DFT results

crystal & symmetry & functional & mean nearest-neighbour distance of Ca [Å] \\
\hline
Ca₂SrBaSb₂O & Imm2, #44 & HSE & 2.378 \\